First-principles data

As measured, SiC (6H, P63mc) has a hole mass of 1 m_e.
Task: estimate the DFT (PBEsol) result for 15R-SiC.
Answer: hole mass (harmonic mean over directions) 0.616 m_e

Task: estimate the DFT (PBEsol) result for B2 Fe1 Ni1 (P2_1/c, #14).
Answer: density 7.343 g/cm³, mean distance to the nearest neighbour 1.939 Å, lattice constant a 4.935 Å, lattice constant b 5.220 Å, lattice constant c 4.943 Å and β of the conventional cell 104.7 °

Task: estimate the SevenNet-0 (machine-learned potential) result for Fe1 Ir1 Ni1 Pt1 (P2/m, #10) (remark: not the ground state).
Answer: formation energy -0.03 eV per atom

Experimentally, RuO2 (P42/mnm) has a formation enthalpy of -305 kJ/mol.
Task: estimate the WC result for rutile-type RuO2 (remark: doubtful: it includes the strain energy of another functional's geometry).
Answer: formation energy -1.11 eV per atom